Calculated properties

Ba2ScO3 (Immm) (-0.75% uniaxial strain along [001]) was studied in PBEsol (remark: without LO-TO splitting), where its highest optical phonon frequency at Γ equals 464 cm⁻¹.